When an I_i center in W (wolfram) (Im-3m) (at 1 bar I2, assuming no compound formation) is calculated with RPBE on rescaled r²SCAN geometries (remark: not checked against measurements; the small cell strains the interstitial, raising its energy), the common logarithm of the equilibrium I-to-host atom ratio in solid solution at 100 °C is -195.5, the common logarithm of the equilibrium I-to-host atom ratio in solid solution at 400 °C is -110.4 and the common logarithm of the equilibrium I-to-host atom ratio in solid solution at 800 °C is -70.8.
When interstitial I in Rh (Fm-3m) (under 1 bar of I2, if no compound forms) is calculated with r²SCAN+rVV10 on rescaled r²SCAN geometries (remark: not checked against measurements; the small cell strains the interstitial, raising its energy), the common logarithm of the equilibrium I-to-host atom ratio in solid solution at 100 °C is -119.4, the common logarithm of the equilibrium I-to-host atom ratio in solid solution at 400 °C is -68.1 and the common logarithm of the equilibrium I-to-host atom ratio in solid solution at 800 °C is -44.3.
When an I_i center in Ir (iridium) (Fm-3m) (at 1 bar I2, assuming no compound formation) is calculated with PBEsol on rescaled r²SCAN geometries (remark: not checked against measurements; the small cell strains the interstitial, raising its energy), the common logarithm of the equilibrium I-to-host atom ratio in solid solution at 100 °C is -176.7, the common logarithm of the equilibrium I-to-host atom ratio in solid solution at 400 °C is -100.4 and the common logarithm of the equilibrium I-to-host atom ratio in solid solution at 800 °C is -65.1.
When an I_i center in TiN (titanium(III) nitride) (Fm-3m) (I_N plus the kicked-out N atom, p_HI = p_H2 = 1 bar, competing compounds not considered) is calculated with PBEsol on rescaled r²SCAN geometries (remark: not checked against measurements; the small cell strains the interstitial, raising its energy), the common logarithm of the equilibrium I-to-host atom ratio in solid solution at 100 °C is -199.0, the common logarithm of the equilibrium I-to-host atom ratio in solid solution at 400 °C is -112.6 and the common logarithm of the equilibrium I-to-host atom ratio in solid solution at 800 °C is -72.5.